{"formula": "NbPd3(001) on a Fe(100) substrate", "xc": "r²SCAN+rVV10", "work of separation per unit area [J m-2]": 5.29, "minimum interfacial distance [Å]": 2.60, "ΔΦ (NbPd3 relative to Fe) [eV]": 0.95}
{"formula": "GaAs1−xSbx (x = 0.4375)/ZnS1−xTex (x = 0.5625) heterojunction on GaAs0.5625Sb0.4375(110)", "xc": "HSE06 + spin-orbit coupling", "remark": "this method failed a lab check: barrier for electrons", "conduction band offset (ZnS0.4375Te0.5625 relative to GaAs0.5625Sb0.4375) [eV]": 0.322}
{"formula": "Ir(111) on top of BaO-terminated BaTiO3(001)", "xc": "r²SCAN+rVV10 with HSE06 band edges", "electron injection barrier [eV]": 2.53}
{"formula": "LaNi2(100) on a Pt6Si5(001) substrate", "xc": "r²SCAN+rVV10", "work of separation per unit area [J m-2]": 3.64, "minimum interfacial distance [Å]": 2.17, "ΔΦ (LaNi2 relative to Pt6Si5) [eV]": -1.70}